DFT results

Crystal  Symmetry  Method  Result
SrCuMgF6  P-31c  r2SCAN meta-GGA  magnetisation 0.094 T
ZnCu$_7$  Fm-3m  r2SCAN meta-GGA  bulk modulus 156 GPa
CoTa$_2$Ti$_2$  I4/mmm  r2SCAN meta-GGA  states at the Fermi level 1.04 per eV per atom
Sn$_2$Ga$_3$NiSc$_3$  P-62m  r2SCAN meta-GGA  reflectance (450 nm) 52 %; reflectance (550 nm) 50 %; reflectance (633 nm) 51 %; reflectance (650 nm) 52 %